Calculated properties

With r²SCAN, we obtain for V2Ni6Pt (C2/m) a reflectance (λ = 450 nm) of 71 %, a reflectance (λ = 550 nm) of 71 %, a reflectance (λ = 633 nm) of 70 % and a reflectance (λ = 650 nm) of 70 %.
Calculations on Mg2RhIn2 (I41/amd) with r²SCAN yield a reflectance (λ = 450 nm) of 59 %, a reflectance (λ = 550 nm) of 59 %, a reflectance (λ = 633 nm) of 64 % and a reflectance (λ = 650 nm) of 64 %.
With r²SCAN, we obtain for BiAlAsO6 (P-31c) a reflectance (λ = 450 nm) of 25 %, a reflectance (λ = 550 nm) of 20 %, a reflectance (λ = 633 nm) of 13 % and a reflectance (λ = 650 nm) of 12 %.
Calculations on Ca2Ni4InSn3 (P-4m2) with r²SCAN yield a reflectance (λ = 450 nm) of 43 %, a reflectance (λ = 550 nm) of 55 %, a reflectance (λ = 633 nm) of 61 % and a reflectance (λ = 650 nm) of 60 %.